DFT results

Within r²SCAN+U, tetragonal NFO [P4_122] (temperature: 300, grain: 20) is found to have a 4-phonon to total scattering rate ratio τ_4ph⁻¹/τ_tot⁻¹ for heat-carrying modes (phonon BTE, r2SCAN+U, 300 K) of 3.5 % and a phonon mean free path at 50% cumulative lattice thermal conductivity at 300 K (BTE, r2SCAN+U) of 224.0 nm. Within DFT (r2SCAN), tetragonal Zn2GeSe4 [I-42m] is found to have a ΔEf of -0.61 eV atom⁻¹. Within r²SCAN, with independent particles, rhombohedral Hf6ON [R-3] is found to have a film extinction coefficient at 248 nm of 1.73 and a refractive index n of the film at 248 nm of 1.84. Within G0W0 from r²SCAN (with r²SCAN's spin-orbit coupling added), tetragonal Zr3Ba4O10 [I4/mmm] is found to have a calculated energy difference between the lowest direct and fundamental quasiparticle gaps (G₀W₀ including spin–orbit coupling) of 0.21 eV.